First-principles data

With HSE06 on r²SCAN+rVV10 geometries, we obtain for polar orthorhombic (Pca21) HfO2 with Ce on 12.5% of the cation sites (clamped to the polar phase's (111) plane at 0% biaxial strain, in its own lowest orientation, one quasi-random Hf28Ce4O64 cell) (remark: not checked against measurements) an energy relative to the polar Pca21 film of 0.0 meV per formula unit.

Calculations on indium-doped ZrO2, antipolar orthorhombic phase (Pbca), 6.25% of cation sites doped, 1.56% of oxygen sites vacant as compensation (Zr30In2O63 SQS supercell, one configuration, matched to the polar phase's (111) plane at 0% biaxial strain, own lowest-energy orientation) with PBEsol (remark: not checked against measurements) yield an energy relative to the polar Pca21 film of -8.4 meV per formula unit.

With PBEsol, we obtain for lutetium-doped Hf0.5Zr0.5O2, antipolar orthorhombic phase (Pbca), 6.25% of cation sites doped, 1.56% of oxygen sites vacant as compensation (Hf15Zr15Lu2O63 SQS supercell, one configuration, matched to the polar phase's (111) plane at +2% biaxial strain, own lowest-energy orientation) (remark: not checked against measurements) an energy relative to the polar Pca21 film of -6.6 meV per formula unit.

With PBEsol, we obtain for Ti-doped polar orthorhombic Hf0.5Zr0.5O2 (Pca2₁) with Ti on 12.5% of cation sites (Hf14Zr14Ti4O64 SQS supercell, one configuration, matched to the polar phase's (001) plane at 0% biaxial strain, own lowest-energy orientation) (remark: not checked against measurements) an energy relative to the polar Pca21 film of 0.0 meV per formula unit.

With PBEsol, we obtain for t-phase ZrO2 (P42/nmc) with 6.25% Ca (cation-site basis) and 3.12% compensating O vacancies (O-site basis) (Zr30Ca2O62 SQS supercell, one configuration, matched to the polar phase's (001) plane at 0% biaxial strain, own lowest-energy orientation) (remark: the same calculation in r2SCAN+rVV10 missed its lab check; the polar phase is strongly distorted; the tetragonal cell is distorted, and is tetragonal only on average) an energy relative to the polar Pca21 film of -9.2 meV per formula unit.